Simulation summary

| crystal | case | method | remark | ground-state q_Bader(Ta) [e] | Bader charge of Ta with the core hole (hole charge included) [e] |
|---|---|---|---|---|---|
| clean cubic TaN(100) in a distorted geometry | surface Ta atom (bonded to 5 N, and to N of the adsorbate; 0.5 Å below the adsorbate-free surface's top heavy atom) beside reacted SiMe3(NMe2) (split into C3H9Si (on N) and C2H6N (on Ta)), adsorption density 0.65 nm⁻² | r2SCAN on r2SCAN+rVV10 geometries | the thin slab distorts; the surface is metastable, as it has a lower form; other products may be lower | 1.91 | 1.38 |